First-principles data

[PBE+D3] trigonal SnCd2Se2Te (P-3m1, #164), (11-20) slab, 8.3 Å thick film (remark: doubtful: so small a gap may close between the k-points): computed energy band gap = 0.02 eV